DFT results

crystal & symmetry & system & functional & E_coh [eV/atom] & lab value \\
\hline
LiMnPO4 & Pnma & - & r2SCAN+rVV10 & 5.33 & - \\
Zr₅Pb₃ & P6₃/mcm, no. 193 & - & r2SCAN & 4.98 & - \\
c-hafnium(IV) nitride & - & - & r2SCAN+rVV10 & 7.49 & - \\
rock-salt europium sulfide & Fm-3m, no. 225 & - & r2SCAN+rVV10 & 5.23 & cohesive energy = 204.8 kcal/mol (298 K) \\
marcasite-type iron diselenide & - & - & r2SCAN & 3.54 & - \\
sphalerite (zinc sulfide) & - & on the r2SCAN structure & RPA & 2.95 & cohesive energy = 3.17 eV per atom (sphalerite) \\
hexagonal Mn₅Si₃ & P6₃/mcm, no. 193 & on the r2SCAN structure & RPA & 3.52 & - \\
zincblende magnesium sulfide & - & - & r2SCAN+rVV10 & 4.09 & MgS (Fm-3m): cohesive energy = 739 kJ/mol (heats of formation) \\
palladium & Fm-3m, no. 225 & - & r2SCAN & 4.10 & cohesive energy = 90.1 kcal/mol (298 K) \\
cubic Laves phase LuIr₂ & - & - & r2SCAN+rVV10 & 7.46 & - \\
CaF2 & Fm-3m & on the r2SCAN structure & RPA & 5.20 & cohesive energy = 5.35 eV per atom \\
Zr5Ge3 & P63/mcm & - & r2SCAN & 5.88 & - \\
indium antimonide-I & - & on the r2SCAN+rVV10 structure & AFQMC & 2.91 & cohesive energy = 542 kJ/mol, or 2.81 eV per atom (heats of formation) \\
MoSi2-type OsAl₂ & - & on the r2SCAN structure & AFQMC & 5.91 & - \\
D022 niobium trialuminide & - & on the r2SCAN structure & RPA & 4.62 & - \\
molybdenum pentafluoride & C2/m, no. 12 & - & r2SCAN & 4.33 & - \\